First-principles data

reaction Si(CH3)(OC(CH3)(CHC(CH3)(O)))* → acac* + SiCH3* on Mo(110), acac: acetylacetonate by optB88-vdW//rev-vdW-DF2 (remark: the same calculation in rev-vdW-DF2 missed its lab check) -> forward activation barrier from the adsorbed reactant 0.02 eV
surface dissociation step CH3CH* + * → CH3C* + H* on Co/Si-terminated CoSi2(110) by optB88-vdW//rev-vdW-DF2 (remark: the same calculation in rev-vdW-DF2 missed its lab check; a much lower path may exist) -> forward activation barrier from the adsorbed reactant 1.30 eV